Ba₃NiO₄ (R-3c), Na_Ni center, site fraction 1/4; r2SCAN meta-GGA (remark: doubtful: the run may have ended in a false, metastable or unconverged electronic or spin state); largest spin moment on one atom 1.494 μB
VSn₃S₆Se₂ (P2/m), Ga_Sn center (site 2 of 3), site fraction 1/6; MACE-MPA-0 (machine-learned potential) (remark: doubtful: it includes the strain energy of another functional's geometry); substitution energy 0.22 eV
Mg₂Al₃B₁₀ (P6/mmm); SCAN+rVV10; density of states within about 0.4 eV of the Fermi level 0.088 states/eV per atom
Nb₂RuCo₃ (R-3m); DFT (PBEsol); density of states within about 0.4 eV of the Fermi level 1.453 states/eV per atom